[r2SCAN on HSE06 geometries] wurtzite gallium(III) nitride, Va_Ga defect, charge 0, spin 3/2, about C3v symmetry, nucleus: Ga with 4 N at 1.94 to 1.95 Å, 4.41 Å from the atom with the most spin, mean of 6 alike (remark: the isotropic part lacks core polarization; in a test radical the isotropic part was over 25% off the all-electron value): isotropic ⁶⁹Ga hyperfine coupling a = -2.97 MHz, axial ⁶⁹Ga hyperfine coupling b (A∥ = a + 2b) = 0.23 MHz